DFT-PBEsol run on γ-Y2Si2O7 (space group P21/c), (010) surface, 5.4 Å film finished: ionization potential = 6.2 eV
HSE06@PBE run on Na2MgCl4 (space group Pbam), (100) surface, 17.2 Å film finished: ionization potential = 7.8 eV
DFT (LDA) run on MgHgTe2 (11-20) (space group R3m, #160), 9.2-Å-thick slab finished: ionization potential = 5.6 eV
DFT-PBEsol run on NaCl-type magnesium selenide (001), 13.6-Å-thick slab finished: ionization potential = 5.3 eV